Simulation summary

1. Sn2GeSiTe8 (#111): DFT-PBEsol electronic density of states near the Fermi level (within about 0.4 eV) 0.607 states/eV per atom
2. Hf2Zr2Ti3N7 (#160): DFT-PBEsol electronic density of states near the Fermi level (within about 0.4 eV) 0.339 states/eV per atom